Calculations on an O vacancy near the interface of amorphous Al2O3 on bixbyite In2O3(001) (7.2 Å into the bixbyite In2O3 from interface 2, total charge 0, reaction: the O vacancy + H2 → 2 H on its cations) with r²SCAN (remark: one path at one site in one model; an end point may not be fully relaxed; not checked against measurements) yield an energy of the transition state relative to the neutral site alone and H2 in the gas of 1.67 eV and an energy of the final state relative to the neutral site alone and H2 in the gas of 0.38 eV.

Calculations on an O vacancy near the interface of monoclinic HfO2(001) on amorphous SiO2 (2.5 Å into the monoclinic HfO2 from interface 1, total charge 0, reaction: among the atoms of the O vacancy + H2, a step that breaks Hf-H and forms Hf-H and Hf-H) with HISS (remark: one path at one site in one model; a more direct path may be much lower; a doubtful saddle; no saddle lies above both ends; not checked against measurements) yield an energy of the transition state relative to the neutral site alone and H2 in the gas of 0.27 eV.

Calculations on V_O near the interface of orthorhombic Hf0.5Zr0.5O2 with its (100) face on amorphous SiO2 (0.7 Å into the orthorhombic Hf0.5Zr0.5O2 from interface 1, total charge 0, reaction: the O vacancy + H2 → 2 H on its cations) with HSE06 (remark: one path at one site in one model; the H2 is bound to the site; a doubtful saddle; no saddle lies above both ends; more than one step, with one saddle converged; not checked against measurements) yield an energy of the transition state relative to the neutral site alone and H2 in the gas of 0.74 eV.

Calculations on a regular Si-Ge bond near the interface of SiO2 on Ge(001) (0.2 Å into the amorphous SiO2 from interface 2, total charge 0, reaction: Si-Ge + H2 → Si-H + H-Ge) with HSE06 (remark: one path at one site in one model; not checked against measurements) yield an energy of the transition state relative to the neutral site alone and H2 in the gas of 2.28 eV and an energy of the final state relative to the neutral site alone and H2 in the gas of 0.98 eV.

With HISS, we obtain for oxygen vacancy (V_O) close to the interface between amorphous Al2O3 and amorphous InGaZn4O7 (1.4 Å into the amorphous InGaZn4O7 from interface 2, total charge 0, reaction: the O vacancy + H2 → 2 H on its cations) (remark: one path at one site in one model; not checked against measurements) an energy of the transition state relative to the neutral site alone and H2 in the gas of 1.41 eV and an energy of the final state relative to the neutral site alone and H2 in the gas of -0.08 eV.

Calculations on intact Hf–O bond near the amorphous HfO2/amorphous In3GaZn2O8 interface (1.7 Å into the amorphous HfO2 from interface 1, total charge 0, reaction: among the atoms of Hf-O + H2, a step that breaks Zn-O and H-H and forms In-H, Zn-O and O-H) with HSE06 (remark: one path at one site in one model; a more direct path may be much lower; not checked against measurements) yield an energy of the transition state relative to the neutral site alone and H2 in the gas of 0.71 eV.

Calculations on intact Zn–O bond near the amorphous Al2O3/amorphous In3GaZn2O8 interface (0.6 Å into the amorphous In3GaZn2O8 from interface 2, total charge 0, reaction: Zn-O + H2 → Zn-H + H-O) with r²SCAN+rVV10 (remark: one path at one site in one model; may include a change elsewhere in the stack; not checked against measurements) yield an energy of the transition state relative to the neutral site alone and H2 in the gas of 1.67 eV and an energy of the final state relative to the neutral site alone and H2 in the gas of 0.65 eV.

Calculations on intact Al–O bond near the amorphous HfO2/amorphous Al2O3 interface (0.3 Å into the amorphous Al2O3 from interface 2, total charge 0, reaction: among the atoms of Al-O + H2, a step that breaks H-H and forms Hf-H, Hf-H and O-H) with HISS (remark: one path at one site in one model; a more direct path may be much lower; not checked against measurements) yield an energy of the transition state relative to the neutral site alone and H2 in the gas of 2.00 eV.

With r²SCAN+rVV10, we obtain for oxygen vacancy (V_O) close to the interface between amorphous HfO2 and amorphous InGa3Zn2O8 (5.5 Å into the amorphous HfO2 from interface 2, total charge 0, reaction: the O vacancy + H2 → 2 H on its cations) (remark: one path at one site in one model; the H2 is bound to the site; may include a change elsewhere in the stack; more than one step, with one saddle converged; a lower spin state wasn't relaxed; not checked against measurements) an energy of the transition state relative to the neutral site alone and H2 in the gas of 0.81 eV.

With HISS, we obtain for an O vacancy near the interface of nitrided SiO2 on Si(001) (0.2 Å into the amorphous SiO2 from interface 1, total charge 0, reaction: Si-Si + H2 → Si-H + H-Si) (remark: one path at one site in one model; an end point may not be fully relaxed; more than one step, with one saddle converged; not checked against measurements) an energy of the transition state relative to the neutral site alone and H2 in the gas of 2.30 eV.

With HISS, we obtain for oxygen vacancy (V_O) close to the interface between amorphous HfO2 and amorphous InGaZn4O7 (2.9 Å into the amorphous InGaZn4O7 from interface 2, total charge 0, reaction: the O vacancy + H2 → 2 H on its cations) (remark: one path at one site in one model; not checked against measurements) an energy of the transition state relative to the neutral site alone and H2 in the gas of 1.15 eV and an energy of the final state relative to the neutral site alone and H2 in the gas of -0.60 eV.

Calculations on a regular Si-O bond near the interface of HfO2/SiO2 on Si0.75Ge0.25(001) strained to Si (0.5 Å into the amorphous SiO2 from interface 1, the upper (001) face of Si0.75Ge0.25 against SiO2, total charge 0, reaction: Si-O + H2 → Si-H + H-O) with RPBE (remark: one path at one site in one model; may include a change elsewhere in the stack; not checked against measurements) yield an energy of the transition state relative to the neutral site alone and H2 in the gas of 2.32 eV and an energy of the final state relative to the neutral site alone and H2 in the gas of 1.48 eV.

With r²SCAN, we obtain for a defect-free Si-O bonding site near the interface of an a-SiO2 film on a-InGaZnO4 (model 2) (0.8 Å into the amorphous SiO2 from interface 2, total charge 0, reaction: Si-O + H2 → Si-H + H-O) (remark: one path at one site in one model; more than one step, with one saddle converged; not checked against measurements) an energy of the transition state relative to the neutral site alone and H2 in the gas of 1.89 eV.

With HSE06, we obtain for a normal As–As bond in the vicinity of the In0.5Ga0.5As(001)/Al2O3 interface (In0.5Ga0.5As with As termination) (1.2 Å into the In0.5Ga0.5As from interface 2, the lower As-terminated (001) face of In0.5Ga0.5As against Al2O3, total charge 0, reaction: As-As + H2 → As-H + H-As) (remark: one path at one site in one model; a higher saddle may be missing; more than one step, with one saddle converged; not checked against measurements) an energy of the transition state relative to the neutral site alone and H2 in the gas of 1.02 eV.